Computed values

We ran r2SCAN ΔSCF on r2SCAN+rVV10 geometries on a surface C atom (bonded to 3 H, and to C of the adsorbate; 1.6 Å above the adsorbate-free surface's top heavy atom) beside reacted AlMe3 (split into C2H6Al (on O) and C2H6 (with CH3 from the slab, with no bond to the surface)) on α-cristobalite SiO2(101) with 4.9 OCH3 per nm² (coverage 0.61 per nm²) (remark: its lab check passed, but had no case like this; other products may be lower) and found that its C 1s binding energy (referenced to the vacuum level of the adsorbate-free surface, calibrated to one measured line) is 289.44 eV.
When a C atom (bonded to 3 H and Ga; one of 3 alike) of intact adsorbed GaMe3 on a-Si$_3$N$_4$ with 4.3 F/nm² and 4.3 NH/nm² (θ = 0.86 nm⁻²) is calculated with HSE06 ΔSCF on r2SCAN+rVV10 geometries (remark: its lab check passed, but had no case like this; one small patch, and a learned potential made the glass; the surface is metastable, as it has a lower form), the C 1s binding energy (referenced to the vacuum level of the adsorbate-free surface, calibrated to one measured line) is 287.95 eV.
We ran HSE06 ΔSCF on r2SCAN+rVV10 geometries on a C atom (in a molecule with no bond to the surface; bonded to 3 H and C) of intact adsorbed BuPO3H2 on hydroxylated α-Al$_2$O$_3$(0001) surface with 15.3 bridging OH groups per nm² (θ = 0.73 nm⁻²) (remark: its lab check passed, but had no case like this) and found that its C 1s binding energy (referenced to the vacuum level of the adsorbate-free surface, calibrated to one measured line) is 289.84 eV.
When a C atom (bonded to 2 H and 2 C; one of 2 alike) of intact adsorbed BuSH on monoclinic ZrO$_2$($\bar{1}$11) hydroxylated to 4.5 bridged OH groups/nm² (θ = 0.75 nm⁻²) is calculated with PBEsol ΔSCF on r2SCAN+rVV10 geometries (remark: its lab check passed, but had no case like this; at best metastable, as a reacted form is lower; a bond of the surface opens), the C 1s binding energy (referenced to the vacuum level of the adsorbate-free surface, calibrated to one measured line) is 289.63 eV.
We ran PBEsol ΔSCF on r2SCAN+rVV10 geometries on a C atom (bonded to H, O and 2 C; one of 4 alike) of intact adsorbed Ti(OiPr)4 on bare Ru(0001) (coverage 0.63 per nm²) (remark: its lab check passed, but had no case like this) and found that its C 1s binding energy (referenced to the Fermi level, calibrated to one measured line) is 286.11 eV.
We ran HSE06 ΔSCF on r2SCAN+rVV10 geometries on a C atom (bonded to 3 H and Zn, and to Hf of the surface) of intact adsorbed ZnMe2 on hydroxylated ($\bar{1}$11) surface of monoclinic HfO$_2$ with 2.3 terminal and 2.3 bridging OH groups per nm² (θ = 0.76 nm⁻²) (remark: its lab check passed, but had no case like this) and found that its C 1s binding energy (referenced to the vacuum level of the adsorbate-free surface, calibrated to one measured line) is 288.76 eV.
We ran HSE06 ΔSCF on r2SCAN+rVV10 geometries on a C atom (in C5H7O2; bonded to O and 2 C; one of 2 alike) of reacted acetylacetone (enol) (split into C5H7O2 (on Ti) and H (on O)) on bare (110)-oriented surface of rutile-structured TiO$_2$ (θ = 0.87 nm⁻²) (remark: other products may be lower) and found that its C 1s binding energy (referenced to the vacuum level of the adsorbate-free surface, calibrated to one measured line) is 293.11 eV.